{"compound": "amorphous SiO2 with an OH coverage of 4.1 nm⁻²", "system": "etch step (*O)SiF3 + HF(g) → *OH + SiF4(g) (HF breaking the last Si-O back bond; once the site has reacted with 1 HF), initial bond lengths at one Si site: Si–F 1.56, 1.57, 1.57 Å, Si–O 1.59 Å, cell area 1.45 nm²", "method": "r2SCAN+rVV10", "remark": "one patch of a glass that a learned potential made; one site of one small amorphous model; the surface is metastable, as it has a lower form", "zero-point correction to the adsorption energy before reaction [eV]": 0.08, "zero-point correction to the reaction energy (from the separated reactants to the separated products) [eV]": 0.06}